Simulation summary

Calculations on Zn_Ag in AgLa₃Mg₂ (P4/mmm) (1/4 substitution) with r2SCAN meta-GGA yield a N(E) within ~0.4 eV of EF of 1.008 states/eV per atom.

With r2SCAN+SOC, we obtain for Y substituting for Sc (14-fold site) in Sc4PtCu2Ga (R-3m) (1 in 16) a N(E) within ~0.4 eV of EF of 0.599 states/eV per atom.